DFT results

## Cu3(AsF6)F6(211) slab [#229], terminated by half a layer of Cu, with F beneath
DFT-r2SCAN results
outer atoms move out from slab middle (Cu): -1.16 Å

## BiGa2S4 [#126], electron trapped by its own lattice distortion
DFT-r2SCAN results
trapping energy: 0.34 eV
level below conduction band: 1.19 eV
distortion energy: 0.85 eV

## BaPdS2 [#63], F(S) defect
r2SCAN+rVV10 with HSE06 band edges results
transition level above valence band (+1/0): 0.77 eV
transition level below conduction band (+1/0): 0.42 eV
transition level above valence band (0/-1): 0.81 eV
transition level below conduction band (0/-1): 0.38 eV

## Mg7In [I4/mmm], (101) surface, ending in half a plane of In over Mg
DFT-r2SCAN results
work function: 3.76 eV

## Nb2MoRh(101) slab [#123], Nb-terminated, with Rh beneath
DFT-r2SCAN results
work function: 3.98 eV

## spodumene (LiAlSi2O6), Mg(Li) defect
r2SCAN with HSE06 band edges results
unpaired electrons (charge +1): 0.00
unpaired electrons (charge 0): 1
unpaired electrons (charge -1): 0.00

## BaSi2P2 [#105], H(i) defect
DFT-HSE06 results
transition level above valence band (+1/-1): 0.90 eV
transition level below conduction band (+1/-1): 0.44 eV

## inverse spinel NiGa2O4(001) slab [#91], terminated by half a layer of Ga, with NiGaO4 beneath, from the bulk band edges
r2SCAN+U results
ionization potential: 6.27 eV

## wurtzite BeO(10-10) slab [#186], BeO-terminated, with BeO beneath
DFT-r2SCAN results
outer atoms move out from slab middle (Be): -0.26 Å
outer atoms move out from slab middle (O): -0.04 Å

## CuZn2AlTe4 [#121], Li(Zn) defect, in the growth limit that most favours this defect
r2SCAN+rVV10 with HSE06 band edges results
formation energy with Fermi level at valence band top (charge 0): 0.81 eV
formation energy with Fermi level at valence band top (charge -1): 0.87 eV

## CaCuSF [#129], S(F) defect, in the growth limit that most favours this defect
r2SCAN with HSE06 band edges results
remark: further charges may be stable
formation energy with Fermi level in mid gap: 2.58 eV

## Bi2In4S9 [#11], V(In) (q = 0) defect, lattice site 2e, (x, y, z) = (0.14, 0.25, 0.68), at the In-rich chemical potential
r2SCAN+rVV10 results
formation energy: 4.23 eV